Calculated properties

compound  space group  method  remark  ΔH_mix relative to Re₃N (P6̄m2) and Re₃C (P6̄m2) [meV/atom]
Re₉CN₂  P6̄2m, no. 189  r2SCAN+rVV10  doubtful: it includes the strain energy of another functional's geometry  -4.182